Calculated properties

r2SCAN gives InBi₂Te₃SeCl (Cm, no. 8) a volume of 32.3 Å³/atom.